First-principles data

formula	symmetry	case	method	remark	result
molybdenum (Mo)	Im$\bar{3}$m, cubic	I–vacancy complex, iodine uptake from HI with H$_2$ evolution, at a site bordered by 14 Mo, counting the cost of creating the vacancy	DFT (r2SCAN)	not checked against measurements	solution energy E$_{sol}$ excluding zero-point energy 3.65 eV; heat of solution with zero-point correction 3.67 eV
tantalum monocarbide (TaC)	Fm$\bar{3}$m, cubic	Cd incorporated on the Ta sublattice	optB86b-vdW on r2SCAN geometries	not checked against measurements	defect formation energy of dissolved Cd, chemical potentials fixed by bulk Cd and bulk Ta 5.31 eV